Computed values

An O atom (neighbours Ga at 1.78 Å (which has 4 O), Ga at 1.89 Å (4 O), Zn at 1.93 Å (4 O); 3.51 Å from the defect) at an O vacancy holding one H (charge -1; as H on metal; the missing O was bonded to 2 In and 1 Zn; nearest metals In at 1.6 Å, In at 1.8 Å, Zn at 2.2 Å, Zn at 2.6 Å and In at 3.4 Å) in reduced-density amorphous InGaZnO4 (ρ = 5.24 g cm⁻³) was studied in r2SCAN ΔSCF (remark: not checked against measurements; a learned potential made the glass; metals trap two of the electrons, and in HSE06 such forms are almost never as stable as charge +1; without the cell's charged background, about 0.2 eV higher per unit of positive charge), where its O 1s core-level binding energy shift relative to the O average in the defect-free film equals -0.08 eV.

Within PBEsol at r2SCAN's lattice, the complex formed by a hydrogen interstitial and silver at the zinc position in ZnO (charge 0, Cs symmetry, local vibrational mode: the highest of 4, mainly a stretch of O-H) is found to have an ω_harm of 3200 cm^-1.

An O atom (of a hydroxyl; neighbours Zn at 1.98 Å (which has 5 O), In at 2.23 Å (5 O), In at 2.38 Å (6 O); H at 0.973 Å; 0.97 Å from the defect) at interstitial H (charge -1; as a hydroxyl; nearest metals Zn at 2.4 Å, In at 2.6 Å, In at 2.6 Å, In at 3.0 Å and In at 3.0 Å) in amorphous phase of In-Ga-Zn-O with 4:2:3 cation stoichiometry was studied in LAK on r2SCAN geometries (remark: such values missed their lab check; a learned potential made the glass; it may ionize in a larger cell; metals trap two of the electrons, and in HSE06 such forms are almost never as stable as charge +1; includes a lasting rearrangement of the glass; the sign means little, as η is near 1), where its ¹⁷O quadrupolar coupling constant C_Q equals -6.43 MHz and its quadrupole asymmetry parameter η equals 0.82.

tetragonal (P42/nmc) ZrO2 with Ta on 12.5% of the cation sites and compensating vacancies on 3.12% of the cation sites (stress-free, one quasi-random Zr27Ta4O64 cell) was studied in HSE06 on r2SCAN+rVV10 geometries (remark: the same calculation in r2SCAN+rVV10 missed its lab check), where its energy difference from the polar Pca2_1 phase, E − E(Pca2_1) equals 21.1 meV per formula unit.